compound & case & theory & remark & Gibbs energy of the eighth transition state relative to the separated reactants (Si-N breaks, 25 °C) [kJ/mol] & ΔG of the product complex vs. separated reactants (25 °C) [kJ mol⁻¹] \\
\hline
H$_2$PO$_4$⁻-assisted hydrolysis of the Si–N bond in Si(NH$_2$)$_2$F-NHSiH$_3$ (a silicon nitride cluster model) in aqueous solution & 3 additional explicit water molecules, 1 M etchant, associative mechanism & PBE0-D3(BJ)/SMD//B3LYP-D4 & this method missed its lab check & -22.5 & -70.8 \\